bare Cu(110), HfCl4 adsorbed on a full inhibitor layer of butanethiol (bound by BuSH → C4H9S* + ½ H2; 5.6 per nm²), less one molecule per cell,, 1.08 nm² cell, gas at 10 Pa | transition-state theory on rev-vdW-DF2//r2SCAN+rVV10 (remark: not checked against measurements; with estimated vibrations) | log10(θ) at adsorption-desorption equilibrium for the intact molecule, 250 °C, reactions ignored -9.5
bare TiN(100), bis(ethylcyclopentadienyl)ruthenium adsorbed on a full inhibitor layer of methanesulfonic acid (bound by MeSO3H → CH3SO3* + ½ H2; 5.6 per nm²), 1.78 nm² cell, gas at 10 Pa | transition-state theory on optB88-vdW//r2SCAN+rVV10 (remark: not checked against measurements; with estimated vibrations) | log10(θ) at adsorption-desorption equilibrium for the intact molecule, 250 °C, reactions ignored -6.9
methylated amorphous SiO₂ with 2.8 Si-CH₃/nm² and 1.4 OH/nm² (model of SiOCH), bis(N,N'-diisopropylacetamidinato)manganese adsorbed on a full inhibitor layer of (dimethylamino)trimethylsilane (bound by SiMe3(NMe2) + H* → SiC3H9* + C2H7N; 0.7 per nm²), 1.45 nm² periodic slab, gas held at 10 Pa | transition-state theory on r2SCAN+rVV10 (remark: not checked against measurements; one patch of a glass that a learned potential made; the slab may have a lower form; with estimated vibrations) | log10(θ) at adsorption-desorption equilibrium for the intact molecule, 250 °C, reactions ignored -7.6
W(110), with half a layer of O in threefold hollows (2×1), bis(ethylcyclopentadienyl)ruthenium adsorbed on a full inhibitor layer of butanethiol (bound by BuSH → C4H9S* + ½ H2; 5.3 per nm²), 1.70 nm² cell, gas at 10 Pa | transition-state theory on rev-vdW-DF2//r2SCAN+rVV10 (remark: not checked against measurements; with estimated vibrations) | log10(θ) at adsorption-desorption equilibrium for the intact molecule, 250 °C, reactions ignored -10.0